Task: estimate the r²SCAN+D3(BJ) result for Ti2Br5Cl [Amm2].
Answer: ΔHf -1.69 eV/atom

Q: What does mBEEF give for hexagonal ordered W0.5Mo0.5Se2 [P-6m2, No. 187] (P-6m2 site ordering, fraction of unlike pairs = 50%) (remark: doubtful: it includes the strain energy of another functional's geometry)?
A: The ΔHf is -0.53 eV/atom.

Q: What does r²SCAN give for orthorhombic Cu3Au4Fe [Pmmm, No. 47]?
A: The ΔHf is 0.00 eV/atom.

Task: estimate the DFT-LDA result for NbS2 [P-6m2] (remark: doubtful: it includes the strain energy of another functional's geometry).
Answer: ΔHf -1.41 eV/atom
In experiments on NbS2 (phase not stated), the formation enthalpy is -356 kJ/mol (298.15 K).

Task: estimate the MACE-MPA-0 (machine-learned potential) result for trigonal Bi2Ga2Te5 [P-3m1, No. 164] (remark: doubtful: it includes the strain energy of another functional's geometry).
Answer: ΔHf -0.26 eV/atom

Q: What does r²SCAN give for rhombohedral Pd8YLa3Cd4 [R-3m, No. 166]?
A: The ΔHf is -0.71 eV/atom.

Task: estimate the DFT-LDA result for tetragonal WNbAgO6 [P-42_1m, No. 113] (remark: doubtful: it includes the strain energy of another functional's geometry).
Answer: ΔHf -2.29 eV/atom

Task: estimate the PET-OMat-S (machine-learned potential) result for CoPt4Ni2Cu [P4mm].
Answer: ΔHf -0.11 eV/atom

Task: estimate the MACE-MPA-0 (machine-learned potential) result for cubic ZnPd2Li [Fm-3m, No. 225].
Answer: ΔHf -0.57 eV/atom

Task: estimate the GGA-PBEsol result for triclinic MgAg2GeSe2Te2 [P1, No. 1].
Answer: ΔHf -0.23 eV/atom

Task: estimate the r²SCAN result for cubic CuPdPtRu [F-43m, No. 216].
Answer: ΔHf 0.16 eV/atom

Task: estimate the PET-OMat-S (machine-learned potential) result for orthorhombic Li4Au3 [Immm, No. 71].
Answer: ΔHf -0.54 eV/atom

Task: estimate the HSE06+D3(BJ) result for orthorhombic C3H5I5NNb [Pna2_1, No. 33].
Answer: ΔHf -0.38 eV/atom

Q: What does DFT-LDA give for tetragonal Ag3V [I4/mmm, No. 139] (remark: not the ground state; doubtful: it includes the strain energy of another functional's geometry)?
A: The ΔHf is 0.43 eV/atom.

Task: estimate the GGA-PBEsol result for monoclinic TlTe2 [C2/m, No. 12].
Answer: ΔHf -0.05 eV/atom

Task: estimate the BLYP result for alpha-B2O3 [P3_121, No. 152] (initial structure: P31) (remark: doubtful: it includes the strain energy of another functional's geometry).
Answer: ΔHf -2.47 eV/atom
As measured, it has a formation enthalpy of -1273.5 kJ/mol (hexagonal, 298 K).